tetragonal copper(I) tetrathiophosphate (Cu3PS4) (I-42m) by r2SCAN meta-GGA => mean Bader basin volume (Cu) 13.3 Å³, mean Bader basin volume (P) 11.7 Å³, mean Bader basin volume (S) 21.4 Å³
tetragonal vanadium silicide (V3Si2) (P4/mbm) by r2SCAN meta-GGA => mean Bader basin volume (V) 11.0 Å³, mean Bader basin volume (Si) 16.1 Å³
orthorhombic lithium chromium nitride (LiCrN2) (Pna21) by r2SCAN meta-GGA => mean Bader basin volume (Li) 3.3 Å³, mean Bader basin volume (Cr) 8.1 Å³, mean Bader basin volume (N) 16.2 Å³
SrAu2Zn4 (P42/mnm) by r2SCAN meta-GGA => mean Bader basin volume (Sr) 18.0 Å³, mean Bader basin volume (Au) 26.0 Å³, mean Bader basin volume (Zn) 15.2 Å³
orthorhombic intermetallic CaMgAg (Pnma) by r2SCAN meta-GGA => mean Bader basin volume (Ca) 16.0 Å³, mean Bader basin volume (Mg) 11.8 Å³, mean Bader basin volume (Ag) 46.7 Å³
monoclinic boric oxide (B2O3) (C2/m) by r²SCAN+rVV10 => mean Bader basin volume (B) 1.4 Å³, mean Bader basin volume (O) 14.6 Å³
rhombohedral titanium zinc carbide (Ti2Zn2C) (R-3m) by r2SCAN meta-GGA => mean Bader basin volume (Ti) 10.2 Å³, mean Bader basin volume (Zn) 18.5 Å³, mean Bader basin volume (C) 12.5 Å³
hexagonal intermetallic LaMg2Ga6 (P6/mmm) by r2SCAN meta-GGA => mean Bader basin volume (La) 23.2 Å³, mean Bader basin volume (Mg) 8.5 Å³, mean Bader basin volume (Ga) 25.5 Å³